{"formula": "In2S2Se", "sg": "Cc, no. 9", "case": "under biaxial strain of -4.5% in the (001) plane", "xc": "PBEsol", "maximum distance from S to its first-shell neighbors [Å]": 2.738, "out-of-plane strain ε_⊥ for the (001) orientation [%]": 4.609}
{"formula": "GeBiSbTe4", "sg": "I-4m2, no. 119", "xc": "LDA", "volume per atom [Å3/atom]": 32}